Computed values

## Ge₅Si(11-20) surface (space group P3m1), H-terminated 6.1 Å slab
DFT-LDA results
electron affinity χ: 3.51 eV

## Sn₃HfS₄Se₄ (space group Pm), nanosheet, layer count 1
PBE+D3(BJ) results
remark: doubtful
electron affinity χ: 5.68 eV

## MgZn3S4 (space group P3m1), (11-20) surface, 5.7 Å film
HSE06@PBE results
electron affinity χ: 2.96 eV

## LiNiO₂ (lithium nickelate) (space group C2/m), (1 0 0)-oriented surface, 4.8 Å thin film
GGA-PBE results
electron affinity χ: 6.36 eV

## α-beryllia(11-20) surface, 13.5 Å thin film
PBE0@PBE results
electron affinity χ: 0.68 eV
experiment: BeO (P63mc): electron affinity 1.5 eV

## Zn₂PBr (space group P3m1), nanosheet, 2 ML
HSE06 hybrid DFT results
electron affinity χ: 3.55 eV

## Na₂ReBr₆ (sodium hexabromorhenate(IV)), nanosheet
r2SCAN meta-GGA results
electron affinity χ: 4.91 eV

## c-boron monophosphide(1 1 0) surface, 9.6 Å thin film
r2SCAN meta-GGA results
electron affinity χ: 5.03 eV

## BaSeO₃ (barium selenite) (space group P2₁/m), (0 1 0)-oriented surface, 8.5 Å thin film
GGA-PBEsol results
electron affinity χ: 2.47 eV

## AgReO4 (space group I41/a), (001) surface, 11.3 Å film
BLYP results
electron affinity χ: 4.98 eV

## ZnCl₂ (zinc dichloride) (space group R-3m), nanosheet, layer count 1
HSE06@PBE results
electron affinity χ: 2.83 eV

## ordered KCl₀.₅Br₀.₅(10-10) surface (space group R-3m), 3.8 Å thin film
HSE06@PBE results
electron affinity χ: 1.86 eV

## B1 scandium mononitride(1 1 0) surface, 9.6 Å thin film
GGA-PBE results
electron affinity χ: 2.93 eV

## double perovskite InAgCs₂F₆(1 1 0) surface, 9.6 Å thin film
HSE06@PBE results
electron affinity χ: 3.44 eV

## GaCsSe₃(0 1 0) surface (space group P2₁/c), 6.4 Å thin film
DFT-LDA results
electron affinity χ: 2.61 eV

## ordered Si₀.₅Ge₀.₅(1 0 0) surface (space group Ama2), H-terminated 7.8 Å slab
PBE0@PBE results
electron affinity χ: 2.82 eV

## 3R-silver indium oxide(11-20) surface, 8.2 Å thin film
GGA-PBEsol results
electron affinity χ: 4.60 eV

## GaAl2AsSb2 (space group P3m1), (11-20) surface, 4.3 Å film
revPBE results
electron affinity χ: 3.48 eV

## BeSiP₂(11-20) surface (space group R3m), 9.0 Å thin film
GGA-PBEsol results
electron affinity χ: 5.31 eV

## PtSn₂ZrSe₈ (space group P2/m), nanosheet, layer count 1
PBE+D3(BJ) results
electron affinity χ: 5.40 eV

## hexagonal trisodium antimonide(0001) surface (space group P6₃/mmc), 14.2 Å thin film
r2SCAN meta-GGA results
electron affinity χ: 1.85 eV
experiment: Na3Sb (hexagonal, P63/mmc): electron affinity 2.5 eV (n-type)

## MoS₂ (molybdenum(IV) sulfide), nanosheet
TPSS results
electron affinity χ: 4.14 eV

## GeSiO4 (space group Cmmm), (010) surface, 9.2 Å film
MS2 results
electron affinity χ: 5.41 eV

## Ga2AlAsSb2 (space group Imm2), (100) surface, 4.3 Å film
HSE06@PBE results
electron affinity χ: 3.82 eV